Simulation summary

## Mg₂NiO₃ (C2/m, monoclinic)
r²SCAN+U results
crystallographic density Dx: 4.66 g/cc
formation energy with respect to competing phases: 7 meV atom⁻¹

## K₂SnCl₂F₂ (Pnma, orthorhombic)
DFT-r2SCAN results
r2SCAN electronic dielectric constant: 2.68

## InAlO₃ (C2/m, monoclinic)
Boltzmann equation in r²SCAN results
wave-like tunneling fraction of the lattice thermal conductivity at room temperature from the Boltzmann transport equation with r2SCAN: 1.08 %
anisotropy factor κ_lat(max)/κ_lat(min) at room temperature from the BTE with the r2SCAN meta-GGA: 2.40
κ_lat along the lowest-conductivity axis (T = 300 K, r²SCAN): 13.9 W/(m·K)
mean relative spectral width of the phonon modes at room temperature from Boltzmann transport theory at the r²SCAN level: 1.03 %
BTE-calculated mean phonon thermal conductivity κph at room temperature using the r²SCAN functional: 23.10 W/(m·K)

## Cs2TiSnMo2O8(AsO4)2 (P-1)
DFT-r2SCAN results
atomic volume: 17.9 Å³/atom